polar o-Hf0.5Zr0.5O2 with 6.25% of the cations replaced by Y and 1.56% of the O sites left vacant as compensation ((001) epitaxial film, biaxial strain of 0%, alloy modelled by one Hf15Zr15Y2O63 SQS, spatially uniform switching via a tetragonal structure) was studied in HSE06 on r2SCAN+rVV10 geometries (remark: not checked against measurements), where its ferroelectric switching energy barrier equals 45.8 meV per formula unit.
One impact of a neutral 15 eV He atom on W(100) without adsorbates (incident along the normal, on a line that passes 1.16 Å from W at the top and 1.63 Å from W at the top, slab at 0 K) was studied in r2SCAN+rVV10 on r2SCAN geometries (remark: not checked against measurements; one trajectory, not a mean; too near zero to tell its sign), where its lasting change in total energy on going from the undisturbed target and free incident particle to the relaxed target plus any departed particles at rest equals 0.00 eV.
Within r2SCAN, wurtzite AlN with Mg on 16.7% of the cation sites and Ta on 8.33% of the cation sites ((0001) film at +2% biaxial strain, one quasi-random Al36Mg8Ta4N48 cell) (remark: the same calculation in r2SCAN+rVV10 missed its lab check) is found to have an εxx^∞ (x ⊥ c) of 4.59 and a high-frequency dielectric constant parallel to the c axis of 4.84.
tetragonal (P42/nmc) Hf0.5Zr0.5O2 with V on 6.25% of the cation sites and N on 3.12% of the anion sites (stress-free, one quasi-random Hf15Zr15V2O62N2 cell) was studied in r2SCAN+rVV10 (remark: this method missed its lab check), where its energy relative to the polar orthorhombic Pca2_1 phase equals 23.7 meV per formula unit.
Within PBE0-D3(BJ)//ωB97X-D3(BJ), the gas-phase dissociative ionization e⁻ + C6H5Cl → Ph + Cl⁺ + 2 e⁻ (parent molecule: chlorobenzene) is found to have a thermochemical threshold Eth(0 K) of 17.12 eV.
cubic nickel monoaluminide (Pm-3m, cubic) ([110] tensile deformation with full transverse and shear relaxation) was studied in r2SCAN, where its relative change in volume ΔV/V0 under 1% tensile strain equals 0.4 %, its relative change in volume ΔV/V0 under 2.5% tensile strain equals 1.2 %, its relative change in volume ΔV/V0 under 5% tensile strain equals 2.5 % and its relative change in volume ΔV/V0 under 7.5% tensile strain equals 4.0 %.
Within r2SCAN-D4//ωB97X-D3(BJ), dissociative electron ionisation of isolated SiCl3(NSi2H6) (products: SiCl3, rearranged NSi2H6⁺, 2 e⁻) (remark: not checked against measurements) is found to have a thermochemical threshold Eth(0 K) of 10.58 eV.
gaseous CoHCl (name: chlorohydridocobalt) was studied in ωB97X-D3(BJ), where its harmonic wavenumber of normal mode 1 of 4 in order of increasing frequency equals 308 cm^-1, its harmonic wavenumber of normal mode 2 of 4 in order of increasing frequency equals 314 cm^-1, its harmonic wavenumber of normal mode 3 of 4 in order of increasing frequency equals 416 cm^-1 and its harmonic wavenumber of normal mode 4 of 4 in order of increasing frequency equals 1872 cm^-1.
Within CCSD(T)//ωB97X-D3(BJ), the gas-phase DI channel e⁻ + SbHF2 → 2e⁻ + SbHF⁺ + F (remark: not checked against measurements) is found to have a thermochemical threshold Eth(0 K) of 13.32 eV.
The etch reaction LiF(s) + HBr(g) → LiBr(g) + HF(g) of bulk LiF (Fm-3m) was studied in r2SCAN+rVV10, where its overall ΔE per removed atom equals 2.50 eV.
Within r2SCAN+rVV10, CH2/fluorinated m-HfO2(-111) (18.3 F nm⁻²) (non-dissociative adsorption, θ = 0.76 nm⁻²) (remark: the surface is metastable, as it has a lower form; a bond of the surface opens) is found to have a slab deformation energy of 1.90 eV, an E_def(adsorbate) of 0.27 eV, an adsorbate-surface interaction energy E_int at the adsorbed geometry of -4.15 eV, a ΔEc,nl on adsorption (nonlocal dispersion term) of -0.18 eV, a ZPE change on adsorption of 0.28 eV and a highest normal-mode wavenumber of the adsorbate in the harmonic approximation of 3157 cm^-1.
Within LAK + Boltzmann transport with a constant mean free path, hcp Zn (P63/mmc) (r2SCAN structure) (remark: the same calculation in r2SCAN missed its lab check; a component's sign depends on the scattering that is assumed) is found to have an ordinary RH (B ∥ a, B → 0, 295 K) of 0.403 ×10⁻¹⁰ m³/C, a weak-field ordinary Hall constant at 295 K for a c-axis field (positive if hole-like) of 3.95 ×10⁻¹⁰ m³/C and a direction-averaged ordinary low-field Hall coefficient RH at 295 K (negative for electrons) of 1.59 ×10⁻¹⁰ m³/C.